Calculated properties

With r²SCAN, we obtain for the complex formed by Si on the Ga site and Li on the Ga site (Si_{Ga}–Li_{Ga}) in wurtzite gallium mononitride (charge 0, Cs symmetry, local vibrational mode: the 9th highest of 11, in a phonon gap) a kinetic energy distribution (KED) fraction for the Si atom in the defect of 0.42, a highest single-atom kinetic energy fraction of the mode among 3 N neighbors at 1.79 Å from the defect Si atom of 0.10, a mode kinetic energy fraction on N at 1.79 Å from the defect Si atom (2nd highest value among 3 such neighbors) of 0.10, a KE(N)/KE(mode) for N at 1.79 Å from defect Si (3rd highest ratio of 3 such atoms) of 0.07 and a tilt of the defect Si atom's oscillation direction away from the c-axis of 89 °.